Simulation summary

With r²SCAN+rVV10, we obtain for CdCs₃Br₅ (No. 140) a 1D u_rms(Cs) at 298 K of 0.182 angstrom, a 1D u_rms(Cd) at 298 K of 0.173 angstrom and a 1D u_rms(Br) at 298 K of 0.198 angstrom.
Calculations on Ba₂NiO₆H₆ (No. 14) with r²SCAN+U yield a 1D u_rms(Ba) at 298 K of 0.108 angstrom, a 1D u_rms(Ni) at 298 K of 0.099 angstrom, a 1D u_rms(O) at 298 K of 0.120 angstrom and a 1D u_rms(H) at 298 K of 0.179 angstrom.
Calculations on melilite CoSr₂Si₂O₇ with r²SCAN+U yield a 1D u_rms(Sr) at 298 K of 0.089 angstrom, a 1D u_rms(Co) at 298 K of 0.081 angstrom, a 1D u_rms(Si) at 298 K of 0.073 angstrom and a 1D u_rms(O) at 298 K of 0.098 angstrom.
With DFT (r2SCAN), we obtain for mazorite (barium orthophosphate) a 1D u_rms(Ba) at 298 K of 0.092 angstrom, a 1D u_rms(P) at 298 K of 0.077 angstrom and a 1D u_rms(O) at 298 K of 0.105 angstrom.
Calculations on Sn₂BaS₅ (No. 56) with r²SCAN+rVV10 yield a 1D u_rms(Ba) at 298 K of 0.116 angstrom, a 1D u_rms(Sn) at 298 K of 0.103 angstrom and a 1D u_rms(S) at 298 K of 0.111 angstrom.
With r²SCAN+U, we obtain for Ni₃Zn₂O₈ (No. 186) a 1D u_rms(Zn) at 298 K of 0.073 angstrom, a 1D u_rms(Ni) at 298 K of 0.056 angstrom and a 1D u_rms(O) at 298 K of 0.072 angstrom.
With DFT (r2SCAN), we obtain for LaSb₃O₉ (No. 63) a 1D u_rms(La) at 298 K of 0.084 angstrom, a 1D u_rms(Sb) at 298 K of 0.055 angstrom and a 1D u_rms(O) at 298 K of 0.082 angstrom.
With DFT (r2SCAN), we obtain for PbRa₂O₄ (No. 139) a 1D u_rms(Ra) at 298 K of 0.091 angstrom, a 1D u_rms(Pb) at 298 K of 0.065 angstrom and a 1D u_rms(O) at 298 K of 0.118 angstrom.
With DFT (r2SCAN), we obtain for CaNiGe (P4/nmm) a 1D u_rms(Ca) at 298 K of 0.093 angstrom, a 1D u_rms(Ni) at 298 K of 0.110 angstrom and a 1D u_rms(Ge) at 298 K of 0.095 angstrom.
Calculations on NiSrTeO₆ (No. 149) with r²SCAN+U yield a 1D u_rms(Sr) at 298 K of 0.085 angstrom, a 1D u_rms(Ni) at 298 K of 0.064 angstrom, a 1D u_rms(Te) at 298 K of 0.063 angstrom and a 1D u_rms(O) at 298 K of 0.085 angstrom.
With r²SCAN+U, we obtain for VUO₅ (No. 57) a 1D u_rms(U) at 298 K of 0.058 angstrom, a 1D u_rms(V) at 298 K of 0.074 angstrom and a 1D u_rms(O) at 298 K of 0.095 angstrom.
Calculations on Sr₂P₂Se₆ (No. 14) with r²SCAN+rVV10 yield a 1D u_rms(Sr) at 298 K of 0.124 angstrom, a 1D u_rms(P) at 298 K of 0.102 angstrom and a 1D u_rms(Se) at 298 K of 0.119 angstrom.